First-principles data

Task: estimate the DFT-r2SCAN result for Ba₂Sr₂P₂O [I4/mmm, #139] (-1% isotropic strain within the (001) plane).
Answer: V/N 28 A^3/atom

Task: estimate the DFT-r2SCAN result for YIrP [P6̄2m, #189].
Answer: V/N 17 A^3/atom